Computed values

According to MS0, PrAu2In in Fm-3m has a computed band gap of 0.00 eV.
At the LDA level, the Pu2Pd2In (101) surface in P4/mbm (slab thickness = 3.5 Å) (remark: not the ground state) shows a net magnetic moment of 2.36 μB/atom.
At the HSEsol level, the CdInSbSe (11-20) surface in R3m (slab thickness = 13.4 Å) shows a computed band gap of 1.26 eV.
At the r2SCAN+SOC level, the Heusler ScPd2In (110) surface in Fm-3m (slab thickness = 9.2 Å) shows a work function of 4.03 eV.